Ta₄Nb₂C₃ [P31m, #157] | HSE06 | lowest optical phonon at the zone centre (negative if imaginary) 131.7 cm⁻¹